Calculated properties

We ran PBEsol on GaAl2Fe9 in P-3m1, trigonal and found that its electronic density of states near the Fermi level (within about 0.4 eV) is 0.714 states/eV per atom, its spin polarization near the Fermi level is -18.55 %, its Hill-averaged shear modulus GH is 59.78 GPa, its Young's modulus (Voigt–Reuss–Hill average) is 161.7 GPa, its max. Γ phonon freq. (computed cell) is 377.1 cm⁻¹ and its largest on-site spin moment is 2.330 Bohr magnetons.
We ran PBEsol on Sn2FeMgO6 in R3, rhombohedral and found that its electronic density of states near the Fermi level (within about 0.4 eV) is 0.364 states/eV per atom, its spin polarization near the Fermi level is -94.62 % and its largest on-site spin moment is 3.502 Bohr magnetons.
When ordered Ba2VSe2.5S1.5 in P1, triclinic is calculated with PET-OMat-S (machine-learned potential), the enthalpy of formation is -1.52 eV/atom.
We ran PBEsol on V substituting for Sn in stannite Cu2CdSnS4 in I-42m (1 in 4) and found that its net spin magnetization integrated over the cell is 0.924 Bohr magnetons and its largest on-site spin moment is 1.010 Bohr magnetons.
When the Se_As defect in ordered ScAs0.25Sb0.75 in Cmmm, orthorhombic (substituted fraction x = 1/4) is calculated with HSE06, the electronic density of states near the Fermi level (within about 0.4 eV) is 0.146 states/eV per atom.
When Fe3Mn (100) in I4/mmm, tetragonal (5.1 Å thick) is calculated with PBEsol (remark: doubtful), the surface energy per unit area is 3.59 J/m^2.
When the (110) surface of CoPd3 in P4/mmm (7.6 Å film) is calculated with PBEsol+SOC, the net magnetic moment μ is 0.75 Bohr magnetons per atom.
We ran r2SCAN+rVV10 on the Sc_Ti defect in Sn3TiSSe7 in P3m1, trigonal (substituted fraction x = 1/4) (remark: doubtful: the moment doesn't fit the electron count, so bands are partly filled on this k-mesh) and found that its net spin magnetization integrated over the cell is 0.556 Bohr magnetons and its largest on-site spin moment is 0.057 Bohr magnetons.
We ran SevenNet-l3i5 (machine-learned potential) on a neutral Si-on-Fe antisite (14-fold site) in Fe12B5Si in Immm (36-atom cell, from the pure elements) and found that its ΔEf is 0.40 eV.
When the V_Ti^{0} defect in AlMn2Ti in P4/mmm, tetragonal (32-atom supercell, referenced to the pure elements) is calculated with r2SCAN (remark: doubtful), the ΔEf is 2.73 eV.
We ran optB88-vdW on the In_Au defect (next to 10 Au and 2 Sn) in SnAu5 in R32, rhombohedral (substituted fraction x = 1/20) (remark: doubtful: it includes the strain energy of another functional's geometry) and found that its energy of substitution is -0.36 eV.
We ran PBEsol+DMFT on the Vac_Ti^{0} defect in MoV2TiN4 in P3m1, trigonal (32-atom supercell) and found that its largest persistent d-electron local moment in the paramagnet is 0.315 Bohr magnetons and its maximum equal-time d-shell moment is 1.795 Bohr magnetons.
When Fe2LaPN (100) in Cmcm, orthorhombic (7.5 Å thick) is calculated with PBEsol, the WF is 3.68 eV.
When the V_C^{0} defect in CuRbC2 in P42/mmc, tetragonal (32-atom supercell) is calculated with r2SCAN, the net spin magnetization integrated over the cell is 2 Bohr magnetons.
We ran HSE06 on Co3FeSc2 in P63/mmc, hexagonal and found that its electronic density of states near the Fermi level (within about 0.4 eV) is 0.431 states/eV per atom, its spin polarization near the Fermi level is -23.65 % and its largest on-site spin moment is 2.945 Bohr magnetons.
We ran LDA on AlBiTe3 (010) in P21/m, monoclinic (12.4 Å thick) and found that its ionization potential (IP) is 5.37 eV.